Within r2SCAN+rVV10, SiTeSe glass (atomic ratio Si:Te:Se = 11:59:30) (remark: a learned potential made the glass) is found to have a dens. of 4.962 g/cc, an E of 16.3 GPa, an average CN of 2.33, an average nearest-neighbor bond length of 2.591 Å and a formation energy per atom (E_form) of -0.0397 eV/atom.